{"formula": "ordered Cd0.25Hg0.5Zn0.25Te", "sg": "P-4m2", "xc": "PET-OMat-S (machine-learned potential)", "lowest optical phonon frequency at Γ (imaginary shown as negative) [cm⁻¹]": 24.44}
{"formula": "In4BSb5", "sg": "Imm2", "xc": "DFT (PBEsol)", "polycrystalline transverse sound velocity [km/s]": 2.026, "θD from the mean sound velocity [K]": 215.1}
{"formula": "Ti3S5Se", "sg": "R3", "xc": "HSE06+D3(BJ)", "compression modulus [GPa]": 50}
{"formula": "Cu3ZnO4", "sg": "P-43m", "xc": "WC", "average DOS within approximately ±0.4 eV of the Fermi level [states/eV per atom]": 0.933}
{"formula": "Ta2Si3C5", "sg": "P3m1", "case": "-2.25% uniaxial strain along [0001]", "xc": "r2SCAN meta-GGA", "average volume per atom [Å³/atom]": 11.7}
{"formula": "LuScCu2O2Se2", "sg": "P4mm", "xc": "DFT (PBEsol)", "average volume per atom [Å³/atom]": 14.9}
{"formula": "BeHg4S3Te2", "sg": "R3m", "xc": "sX-LDA", "calculated band-gap energy [eV]": 0.00}
{"formula": "NbSi2", "sg": "Cmcm", "xc": "CHGNet 0.3.0 (machine-learned potential)", "lowest optical phonon frequency at Γ (imaginary shown as negative) [cm⁻¹]": 78.62}
{"formula": "AgHBrI", "sg": "Pm", "xc": "r2SCAN meta-GGA", "E_f [eV atom⁻¹]": -0.29}
{"formula": "ordered Hg0.75Cd0.25S0.5Se0.5", "sg": "Cmm2", "case": "keeping the Hg3ZnS2Se2 lattice", "xc": "HSE06 hybrid DFT", "calculated band-gap energy [eV]": 0.56}
{"formula": "TiIr5", "sg": "Cmmm", "xc": "HSE06 hybrid DFT", "average DOS within approximately ±0.2 eV of the Fermi level [states/eV per atom]": 0.617}
{"formula": "Pb3Mg2S3Se2", "sg": "R3m", "xc": "OFR2", "average volume per atom [Å³/atom]": 23.4}